First-principles data

Within r2SCANh, In2 O7 V2 [C2/m] is found to have a largest atomic moment of 0.79 μB and a magnetisation of 0.16 T.
As1 S2 Sc3 [P-3m1] (spin-orbit: if heavy) was studied in phonons alone in r2SCAN, at 300 K, where its phonon-limited resistivity at 300 K equals 28.57 μΩ cm and its mean free path of electrons at 300 K in r2SCAN, with any correction for spin-orbit coupling equals 4.8 nm.
Al3 As2 Cu1 Se2 [P-4m2] was studied in HSE06 hybrid DFT, where its lattice thermal conductivity along a at 300 K by the Boltzmann equation in HSE06 equals 11.51 W/(m K), its lattice thermal conductivity along b at 300 K by the Boltzmann equation in HSE06 equals 11.51 W/(m K), its lattice thermal conductivity along c at 300 K by the Boltzmann equation in HSE06 equals 5.21 W/(m K), its free path beyond which half of the heat is carried at 300 K by the Boltzmann equation in HSE06 equals 97.7 nm, its mean lattice thermal conductivity with one isotope of each element at 300 K by the Boltzmann equation in HSE06 equals 9.53 W/(m K) and its share of the heat-carrying phonons' scattering that is by four-phonon collisions at 300 K by the Boltzmann equation in HSE06 equals 14.6 %.
Within HSE06 hybrid DFT, Al4 As4 S1 Zn1 [R3m] is found to have a theoretical band gap of 2.12 eV.
Within r2SCAN, without spin-orbit coupling, over all directions, ordered Mg0.5Hg0.5Te [R3m] is found to have a mean electron mass of 0.08 electron masses.
Within r2SCAN meta-GGA, Ca1 In6 Ni4 [I-42m] is found to have a density of 7.57 g/cm³, an energy above competing phases of 20 meV/atom, a cohesive energy of 3.49 eV/atom and a states at Fermi level of 0.50 per eV per atom.
Ni4 P2 Ta1 [P4_2/mnm] was studied in r2SCAN+rVV10, where its ratio of the second-greatest to the greatest of the three principal plasma energies equals 0.90, its share of sunlight that a flat surface absorbs equals 44 %, its transmittance of daylight through a film 10 nm thick equals 30 %, its plasmonic quality −ε1/ε2 at 633 nm equals 0.00, its reflectance at 633 nm equals 49 % and its contrast of the reflectance between polarisations at 633 nm equals 5 points.
Within r2SCAN+DMFT at 600 K with a fixed double counting, C1 Ga1 Mn3 [Pm-3m] is found to have a resistivity's change with a tenth of the assumed scattering rate of 3 %, a paramagnet's power factor at 600 K by DMFT of 0.1 μW/(cm K²) and a paramagnet's electronic thermal conductivity at 600 K by DMFT of 6.9 W/(m K).
A (010) slab of B1 C1 Fe6 [Pmc2_1] was studied in r2SCAN meta-GGA, where its surface energy equals 2.35 J/m².
Ti8CN2 [C2/m] was studied in r2SCAN meta-GGA, where its density equals 4.68 g/cm³, its energy above competing phases equals 86 meV/atom, its cohesive energy equals 5.89 eV/atom and its states at Fermi level equals 0.40 per eV per atom.
Within r2SCAN meta-GGA, Ca3 Gd1 Te4 [Pmmm] is found to have a density of 5.17 g/cm³, an energy above competing phases of 34 meV/atom, a cohesive energy of 4.23 eV/atom and a states at Fermi level of 0.37 per eV per atom.
Within HSE06 hybrid DFT, Au1 Se2 [P2_1/c] is found to have an energy of formation of 0.03 eV per atom.
Ag2Al2Te3Se [C2] was studied in HSE06 hybrid DFT, where its highest vibration at Γ, without the longitudinal shift, in HSE06 equals 342 cm⁻¹, its strength of the strongest infrared line in HSE06 equals 529 km/mol per formula unit, its strength per volume of all the infrared lines in HSE06 equals 7.87 km/mol per Å³ and its share of the strongest infrared line in the strength of all, in HSE06 equals 29 %.
Ge2 Mo1 Ti2 [P4/mbm] was studied in r2SCAN meta-GGA, where its shear modulus equals 90 GPa and its Young's modulus equals 230 GPa.
A (001) slab of Ba1 Lu2 O4 [Pnma] was studied in r2SCAN meta-GGA, where its surface energy equals 1.00 J/m².
N3 Sc2 Ti1 [I4/mmm] was studied in r2SCAN, for the best-conducting or the mean polarisation, where its energy of the lowest plasmon for the best-conducting or the mean polarisation equals 1.58 eV.